Calculated properties

We ran DFT-r2SCAN on Mg2In6Ga [C2/m, monoclinic] and found that its resistivity times mean free path along worst axis is 11.9 ×10⁻¹⁶ Ω m².
We ran r2SCAN+U+rVV10 on Fe2TcBr8 [C2/m, monoclinic] and found that its net magnetic moment is 0.0 μB/atom.